Computed values

An O atom (neighbours Ga at 1.84 Å (which has 4 O), Zn at 2.06 Å (5 O), In at 2.10 Å (5 O); 3.33 Å from the defect) at an O vacancy (charge +1; the missing O was bonded to 3 In and 1 Zn; nearest metals Zn at 1.8 Å, In at 2.2 Å, In at 2.4 Å, In at 2.5 Å and Zn at 3.0 Å) in amorphous InGaZnO4 was studied in LAK on r2SCAN geometries (remark: a learned potential made the glass; this form is never the stable one in HSE06), where its net s spin on the atom (in its PAW sphere) equals 0.004 electrons and its net p spin on the atom (in its PAW sphere) equals 0.051 electrons.
Within LAK on r2SCAN geometries, a Zn atom (neighbours O at 1.99, 2.04, 2.09, 2.11 and 2.15 Å; nearest metal Zn at 3.01 Å; 3.95 Å from the defect) at interstitial H (charge 0; as H on metal; nearest metals Zn at 1.8 Å, Zn at 1.8 Å, Zn at 2.6 Å, Zn at 2.7 Å and Zn at 3.1 Å) in amorphous GaZnO_x (Ga/Zn = 1/5) (remark: a learned potential made the glass; the structure isn't a minimum in HSE06; this form is never the stable one in HSE06) is found to have a net s spin on the atom (in its PAW sphere) of -0.003 electrons, a net p spin on the atom (in its PAW sphere) of -0.001 electrons and a net d spin on the atom (in its PAW sphere) of 0.014 electrons.
A Ga atom (neighbours O at 1.83, 1.90 and 1.90 Å; nearest metal Ga at 2.99 Å; 1.69 Å from the defect) with the most spin in its sphere at an O vacancy (charge +1; the missing O was bonded to 3 Ga; nearest metals Ga at 1.7 Å, Ga at 1.7 Å, Zn at 3.1 Å, Ga at 3.3 Å and Zn at 3.3 Å) in amorphous InGaZnO_x (In/Ga/Zn molar ratio 1/3/2) was studied in DFT-r2SCAN (remark: a learned potential made the glass; this form is never the stable one in HSE06), where its net s spin on the atom (in its PAW sphere) equals 0.101 electrons, its net p spin on the atom (in its PAW sphere) equals 0.103 electrons and its net d spin on the atom (in its PAW sphere) equals 0.008 electrons.
Within LAK on r2SCAN geometries, an In atom (neighbours O at 2.09, 2.10 and 2.13 Å; nearest metal Zn at 3.06 Å; 2.38 Å from the defect) with the most spin in its sphere at an O vacancy holding two H (charge +1; as one H on metal and a hydroxyl; the missing O was bonded to 2 In and 1 Ga; nearest metals Ga at 1.9 Å, In at 2.4 Å, In at 2.5 Å, Zn at 3.2 Å and Zn at 3.7 Å) in amorphous InGaZnO_x (In/Ga/Zn molar ratio 5/1/6) (remark: a learned potential made the glass; this form is never the stable one in HSE06) is found to have a net s spin on the atom (in its PAW sphere) of 0.215 electrons, a net p spin on the atom (in its PAW sphere) of 0.116 electrons and a net d spin on the atom (in its PAW sphere) of -0.011 electrons.